Simulation summary

Pb8Tc2O11 [P4/nnc] | r²SCAN | E_f: -1.1 eV per atom
BiTiRuO6 [P312], (0001) surface | r2SCAN+rVV10 | EA (semi-local DFT): 4.14 eV | ionization potential (semilocal DFT): 4.79 eV
Y2NF3 [No. 122] | r2SCAN+rVV10 | ρ_calc: 5.09 g cm⁻³ | signed distance to the hull of all other phases (positive above): 66 meV per atom | E_coh per atom: 6.33 eV per atom
K2Ni2Si2O7 [No. 162] | r2SCANh | theoretical minimum vertical gap between the valence and conduction bands: 4.88 eV | ρ_calc: 4.20 g cm⁻³ | signed distance to the hull of all other phases (positive above): 35 meV per atom
Cr2Pt2N [No. 194] | GGA-PBEsol | ρ_calc: 14.78 g cm⁻³ | signed distance to the hull of all other phases (positive above): 33 meV per atom | DOS at E_F: 1.10 per eV per atom
Ti8Ge15WO48 [No. 1] | HSE | highest magnetic moment on any atom: 0.65 μ_B | saturation magnetization: 0.02 T
Cs3Ga3Te2S4 [No. 15] | r²SCAN | E_f: -1.1 eV per atom
Bi5As11O23 [P1] | r2SCAN+rVV10 | signed distance to the hull of all other phases (positive above): 33 meV per atom
Pt3Ga4Ge3 [No. 229] | r²SCAN | net magnetization: 0.0 μB per atom
Fe4GaAl3 [No. 47] | r²SCAN | modulus of rigidity (G): 80 GPa | Young's modulus E: 202 GPa
Sc3In2N2 [No. 164] | r²SCAN | modulus of rigidity (G): 71.4 GPa | Young's modulus E: 176 GPa
Zr3Tl2B4 [No. 187] | r²SCAN | average volume per atom: 15 Å^3/atom
LuFeCo [No. 74] | r2SCAN, from the Fermi surface | mean plasma energy ħω_p: 3.74 eV
Ag3Al5S9 [No. 5] | r²SCAN | ε_elec from r2SCAN: 5.17
Ru2Ir3B3 [No. 187] | r²SCAN | E_f: -0.2 eV per atom
YTh5 [P-3m1] | DFT-LDA | average volume per atom: 30 Å^3/atom
Sc2Hf4Re9Al3 [No. 166], (11-29) surface | r²SCAN | specific surface energy: 2.8 J/m2
SrLaCuS3 [No. 62] | r²SCAN | average volume per atom: 22 Å^3/atom
Sc4GeS2 [No. 63] | r2SCAN+rVV10 | net magnetization: 0.0 μB per atom
La2SiO4Te [No. 57] | r2SCAN+rVV10 | theoretical E_g: 2.5 eV
KSrCaNF2 [No. 164] | r²SCAN | ρ_calc: 3.45 g cm⁻³ | E_coh per atom: 4.28 eV per atom
Zn15RhTe16 [I-42m] | r2SCAN+rVV10 | net magnetization: 0.0 μB per atom
monoclinic wolframite-type copper tungstate | r2SCAN+U | modulus of rigidity (G): 59 GPa | Young's modulus E: 156 GPa
La16Au24Al7Pb [No. 42] | r²SCAN | net magnetization: 0.0 μB per atom